{"formula": "atomic I adsorbed on Co/Si-terminated CoSi2(110)", "xc": "optB88-vdW//rev-vdW-DF2", "remark": "the same calculation in rev-vdW-DF2 missed its lab check on binding energies", "harmonic ΔG_ads at 200 °C, 10 Pa [eV]": -1.60, "harmonic ΔG_ads at 300 °C, 10 Pa [eV]": -1.40, "harmonic ΔG_ads at 400 °C, 10 Pa [eV]": -1.20}